Task: estimate the DFT-r2SCAN result for the (10-10) surface of Cu5Si (space group P-62m) (3.8 Å film).
Answer: surface formation energy 1.7 J/m2

Q: What does DFT-HSE06 give for the (11-20) surface of rhombohedral KScS2 (space group R-3m) (film thickness 7.6 Å)?
A: The surface formation energy is 0.6 J/m2.

Q: What does PET-OMAD-S (machine-learned potential) give for Ga substituting for Mg in Mg2Si (space group Fm-3m) (1 in 16)?
A: The energy of substitution is 0.7 eV.

Q: What does HISS give for an ultrathin sheet of rhombohedral InGaSTe (space group R3m) (1 monolayer) (remark: doubtful)?
A: The E_vac − E_CBM is 4.1 eV.